With r²SCAN, we obtain for Mn4Be3Si3O12Se (space group P-43n) (remark: not the ground state) a total magnetic moment per atom of 0.87 μ_B/atom.

With LDA, we obtain for the (100) SnFe2U2 surface (space group P4/mbm) (7.2 Å film) a total magnetic moment per atom of 0.29 μ_B/atom.

Calculations on Pt2Co (space group I4/mmm) with r²SCAN+rVV10 yield a total magnetic moment per atom of 0.91 μ_B/atom.

With r²SCAN, we obtain for PdEuKO3 (space group C2/m) a total magnetic moment per atom of 1.00 μ_B/atom.

With GGA-PBEsol, we obtain for NiPd3Co2 (space group P3m1) a total magnetic moment per atom of 0.82 μ_B/atom.

Calculations on the (10-10) surface of NbCrSi (space group P-62m) (5.7 Å film) with HSE06 yield a total magnetic moment per atom of 0.53 μ_B/atom.

With HISS, we obtain for the (001) Al2CoRu2 surface (space group I4/mmm) (21.1 Å film) a total magnetic moment per atom of 0.53 μ_B/atom.

With AM05, we obtain for the (10-10) Ni2W surface (space group P6/mmm) (3.5 Å film) a total magnetic moment per atom of 0.41 μ_B/atom.